First-principles data

According to N12-SX, the (110) face of Na₃LiWO₅ in #2 (8.7 Å slab) has a CBM depth below vacuum of 0.99 eV.

At the DFT-PBEsol level, K₂NaCdF₆ in #87 shows an average volume per atom of 15.8 A^3/atom.

According to PET-OMat-S (machine-learned potential), a neutral Ga vacancy in Ta5GaSi2 in I4/mcm (32-atom cell, from the pure elements) has a formation energy E_f of 3.39 eV.

According to DFT (LDA), Hf₂Zn₂Ga in #127 (remark: doubtful: it includes the strain energy of another functional's geometry) has a ΔEf of -0.28 eV/atom.